DFT (r2SCAN) predicts that La4Ir2Pd [C2/m] has a volume per atom of 29 Å^3/atom.

r2SCAN+rVV10 predicts that C4H6CuN8 [P2_1/c] has a second-order elastic constant C11 of 17.2 GPa, a second-order elastic constant C12 of 9.4 GPa, a second-order elastic constant C13 of 6.5 GPa, a second-order elastic constant C22 of 84.2 GPa, a second-order elastic constant C23 of 19.3 GPa and a second-order elastic constant C33 of 28.8 GPa.

r2SCAN+rVV10 gives C7H4AgNO5 [P2_1/c] an EFG Vzz (Ag) of -12.1 ×10²¹ V/m², an EFG asymmetry (Ag) of 0.62, an EFG Vzz (N) of -2.28 ×10²¹ V/m², an EFG asymmetry (N) of 0.01, a N quadrupolar coupling constant CQ (absolute value) of 1.13 MHz and a highest N NQR frequency of 0.850 MHz.

DFT (r2SCAN) gives NaLiZnF4 [Cmcm] an EFG Vzz (Na) of 0.36 ×10²¹ V/m², an EFG asymmetry (Na) of 0.18, a Na quadrupolar coupling constant CQ (absolute value) of 0.900 MHz, a highest Na NQR frequency of 0.452 MHz, an EFG Vzz (Li) of -0.085 ×10²¹ V/m² and an EFG asymmetry (Li) of 0.68.

r2SCAN+U gives SrZnV(PO4)2 [P-1] a slope of Eg versus pressure of 17.1 meV/GPa, a calculated band-gap deformation potential dE_g/d ln V of -1.48 eV, a calculated aV (lowest direct gap) of -1.63 eV, a logarithmic derivative of the magnetic moment with respect to volume of 0.10 and a K of 86.7 GPa.

DFT (r2SCAN) predicts that Sr3Cu2Fe2O5S2 [I4/mmm] has a shear modulus μ of 53.4 GPa, a Young's modulus of 137 GPa, a Poisson's ratio ν of 0.28, a mass per unit volume of 5.32 g/cm^3, a K of 102 GPa and a universal elastic anisotropy index of 0.41.

r2SCAN+rVV10 predicts that C10H8CoN2S2 [C2/c] has a second-order elastic constant C46 of 4.3 GPa.

DFT (r2SCAN) gives TiNiZn [Cmcm] a hyperbolic bandwidth of 0.00 eV and a mean imaginary dielectric constant ε₂ due to interband transitions at wavelengths of 800 to 2500 nm of 44.

r2SCAN+rVV10 gives KGaPo2 [I4/mcm] an electron effective mass m* of 0.24 m_0.

DFT (r2SCAN) predicts that SmIr2Si2 [I4/mmm] has an ε′(633 nm) of 3.9 and an imaginary permittivity ε″ at 633 nm of 15.

DFT (r2SCAN) predicts that MgAuZn [P-62m] has a reflectance (λ = 450 nm) of 83 %, a reflectance (λ = 550 nm) of 83 %, a reflectance (λ = 633 nm) of 83 % and a reflectance (λ = 650 nm) of 83 %.

DFT (r2SCAN) predicts that AgPd2O3 [P-3m1] has a net magnetic moment μ of 0.0 μ_B/atom.

r2SCAN + spin-orbit coupling predicts that Lu4Sc2C3S3 [C2/c] has a spin-splitting energy ΔE (VB) of 0.00 meV, a k-linear spin-splitting coefficient of the valence band of 0.00 eV Å, a conduction-band spin splitting of 0.00 meV and a conduction-band spin-splitting constant α of 0.00 eV Å.

DFT (r2SCAN) gives Rh2PtIn [I4/mmm] an interband imaginary permittivity ε″ at 0.5 eV of 78, an interband imaginary permittivity ε″ at 0.75 eV of 58, an interband imaginary permittivity ε″ at 1 eV of 54, an interband imaginary permittivity ε″ at 1.25 eV of 44, an interband imaginary permittivity ε″ at 1.5 eV of 38 and an interband imaginary permittivity ε″ at 2 eV of 31.

r2SCAN+U predicts that Ca2CrNbO6 [P2_1/c] has an average QTAIM atomic volume of Ca of 11.4 Å3, an average QTAIM atomic volume of Cr of 7.6 Å3, an average QTAIM atomic volume of Nb of 8.7 Å3 and an average QTAIM atomic volume of O of 12.6 Å3.

DFT (r2SCAN) predicts that KPuO2 [P6_3/mmc] has a hole effective mass in the ab plane of 1.0 m_0 and a hole effective mass along the c axis of 31 m_0.